First-principles data

[mBJ] monoclinic sodium carbonate, +3% uniaxial deformation along [001]: mean electron mass = 3.42 electron masses
[DFT-LDA] trigonal TiO2 (titanium dioxide) (P3121), +1% uniaxial deformation along [0001]: mean electron mass = 1.16 electron masses [measured: unstrained TiO2 (anatase, I41/amd): electron mass = 1 m_e (smallest effective mass, slightly oxygen-deficient)]
[GGA-PBE] Ba4HfZrTi2O12 (Amm2), +1% biaxial strain in the (100) plane: mean electron mass = 0.80 electron masses
[GGA-PBE] tetragonal O6PbSrTi2 (P4/mmm), (001) plane strained biaxially by -1.2% (remark: doubtful): mean electron mass = 0.64 electron masses
[GGA-PBE] 4H-silicon carbide (P63mc), (0001) plane strained biaxially by -3%: mean electron mass = 0.34 electron masses [measured: unstrained SiC (4H, P63mc): electron mass = 0.36 m_e (300 K)]
[GGA-PBE] orthorhombic Cd2Se3Zn (Imm2): mean electron mass = 0.06 electron masses
[GGA-PBE] orthorhombic GeO8Ti3 (Cmmm), (010) plane strained biaxially by -1.2%: mean electron mass = 0.86 electron masses
[rev-vdW-DF2] h-boron nitride, +2% biaxial strain in (0001), no Poisson relaxation: mean electron mass = 0.52 electron masses